DFT results

In7AlP2As6 (Pm, #6), substitutional Ge impurity at the As site (GeAs) (site 6 of 6), 16.7% Ge
functional: DFT (r2SCAN)
calculated HOMO-LUMO gap: 0.000 eV

Cd3SeTe2 (I-4m2), (100) surface, 9.0 Å film
functional: SevenNet-0 (machine-learned potential)
surface energy γ: 0.18 J/m^2